Simulation summary

We ran r²SCAN on monoclinic MnPdAs6 (manganese palladium arsenide) (C2/m) and found that its density of states at the Fermi energy is 0.41 per eV per atom.